crystal  symmetry  functional  result
CsCuPdF6  Imma  DFT-r2SCAN  largest atomic moment 0.99 μB; magnetisation 0.00 T; size of the spin polarisation at Fermi level 100 %; lead of parallel spins over the best other order -104 meV per magnetic atom
YCo$_{2}$Ni  No. 166  DFT-r2SCAN  largest atomic moment 1.66 μB; magnetisation 0.00 T; size of the spin polarisation at Fermi level 0.0 %; lead of parallel spins over the best other order -18 meV per magnetic atom
Li$_{2}$CoMnO$_{4}$  No. 13  r²SCAN+U  largest atomic moment 2.65 μB; magnetisation 0.00 T; lead of parallel spins over the best other order -10 meV per magnetic atom
NiMnTc2O6  R3  DFT-r2SCAN  largest atomic moment 3.89 μB; magnetisation 0.11 T; lead of parallel spins over the best other order -228 meV per magnetic atom